TiN(001)/m-HfO2(010)/TiN(001) stack with 3.7 extra O atoms per nm², added Ti atom (bonded to 6 O at 1.77 to 2.65 Å; 3.2 Å into the monoclinic HfO2(010) from the electrode's outer plane) at Ti on Hf's site (3.2 Å into the monoclinic HfO2(010) from the electrode's outer plane) in a stack by r2SCAN ΔSCF (remark: atoms' shifts narrowly missed their lab check; one small model of the interface; a final state screened by an electron from the metal, up to 1 eV under the poorly screened one) => XPS binding energy of Ti 2p3/2 with respect to the Fermi level, calibrated to a single experimental line 456.80 eV, ΔEB(Ti 2p) relative to the electrode-interior average without the defect 1.84 eV
clean (100)-oriented TiN surface, surface Ti atom (bonded to 5 N, and to N of the adsorbate; level with the adsorbate-free surface's top heavy atom; one of 2 alike) beside the adsorbed product of the step HfCp(NMe2)3 → Hf(C5H5)(NMe2)2* + NMe2*, surface coverage 0.86 nm⁻² by r2SCAN ΔSCF on r2SCAN+rVV10 geometries (remark: its lab check passed, but had no case like this; the program warned about the relaxation's electronic state; its calibration, in a metal, may not carry over; the product may have lower forms) => Fermi-referenced Ti 2p3/2 XPS binding energy calibrated to a single measured peak 454.73 eV
bare, unpassivated (001) surface of the C54 polymorph of TiSi2, surface Ti atom (bonded to 8 Si, and to C of the adsorbate; 0.1 Å below the adsorbate-free surface's top heavy atom) beside reacted GaMe3 (split into C2H6Ga (on Si and Ti) and CH3 (on Si and Ti)), surface coverage 0.64 nm⁻² by r2SCAN ΔSCF on r2SCAN+rVV10 geometries (remark: its lab check passed, but had no case like this; the thin slab distorts; the surface is metastable, as it has a lower form; its calibration, in a metal, may not carry over; other products may be lower) => Fermi-referenced Ti 2p3/2 XPS binding energy calibrated to a single measured peak 453.68 eV